First-principles data

We ran HSE06+D3 on InGa2Te3 in C2/m (remark: relaxed again to an a axis 7% shorter than its try's) and found that its highest Γ-point phonon frequency without LO–TO splitting (HSE06) is 273 cm⁻¹, its fraction of the total IR intensity in the strongest line (HSE06) is 18 %, its HSE06 IIR of the most intense line is 122 km/mol per formula unit and its HSE06 total integrated infrared absorption intensity per unit volume is 3.70 km/mol per Å³.